DFT results

Formula & Symmetry & Case & Method & Work function φ [eV] \\
\hline
TcHfB$_2$ & Pnma & (3 0 1) surface plane & r2SCAN & 4.2 \\
InLa$_{2}$ (21-30) surface & P6$_{3}$/mmc & - & PBEsol & 3.2 \\
HfMo$_{6}$Ta$_{5}$ (123) surface & Immm & - & r²SCAN+rVV10 & 4.7 \\
GePtSc$_{2}$ (100) surface & P2$_{1}$/m & - & r2SCAN & 3.4 \\
AgSn$_{2}$Th (105) surface & I4/mmm & - & r2SCAN & 4.0 \\
Sb$_{5}$Sm$_{3}$Ti (10-10) surface & P6$_{3}$/mcm & - & r2SCAN & 3.6 \\
ScGe2 & Cmcm & (131) surface & LDA & 4.2 \\
RhSc$_{5}$ (101) surface & C2/m & - & r2SCAN & 3.5 \\
Au$_{2}$InMg$_{7}$ (110) surface & P4/mmm & - & r²SCAN+rVV10 & 4.0 \\
BFe$_{5}$Si$_{2}$ (100) surface & I4/mcm & - & r2SCAN & 4.6 \\
NiAs-type manganese antimonide (11-24) surface & P6$_{3}$/mmc & - & r2SCAN & 4.4 \\
Ti3Nb2Mo & P21/m & (211) surface & r2SCAN & 4.5 \\